Simulation summary

According to r2SCAN with independent particles and HSE06's gap, where absorption reaches 1 per μm, HfSn3O8 [Pmmm, no. 47] (gap: HSE06, wavelength: 589, thickness: 500) (remark: 0.73 eV above the gap) has a photon energy at which the absorption coefficient reaches 1 μm⁻¹ of 3.91 eV.
According to r2SCAN with independent particles and G0W0's gap, where absorption reaches 1 per μm, beta-zinc tetraborate (gap: G0W0, wavelength: 193, thickness: 500) (remark: by direct transitions alone, 0.75 eV above the indirect gap) has a photon energy at which the absorption coefficient reaches 1 μm⁻¹ of 9.65 eV.